| compound | space group | theory | result |
|---|---|---|---|
| Ca2TaN3 | Cmc21 | r²SCAN | shortest Ta–N distance 1.88 Å; shortest Ca–N distance 2.37 Å |
| ZnMnO(PO4) | C2/c | r2SCAN+U | shortest P–O distance 1.53 Å; shortest Mn–O distance 1.85 Å; shortest Zn–O distance 1.88 Å |
| SeOCl2 | P21/c | r2SCAN+rVV10 | shortest Se–O distance 1.62 Å; shortest Se–Cl distance 2.21 Å |
| MoKF4 | P-1 | r2SCAN+U | shortest Mo–F distance 2.02 Å; shortest K–F distance 2.55 Å |